{"formula": "Li2MnSiTe4", "sg": "I-42m", "xc": "DFT-PBEsol", "average electron effective mass [m_0]": 0.95}
{"formula": "Mo4SSe3Te4", "sg": "Cm", "case": "+2.4% shear strain between [010] and [100]", "xc": "r2SCAN+rVV10", "average electron effective mass [m_0]": 0.63}
{"formula": "C6H18Cr2N12", "sg": "R-3", "case": "+1.6% uniaxial strain along [1-100], other dimensions held", "xc": "DFT-HSE06", "average electron effective mass [m_0]": 3.06}
{"formula": "C8H2I4O4", "sg": "C2/m", "xc": "rVV10", "average electron effective mass [m_0]": 0.91}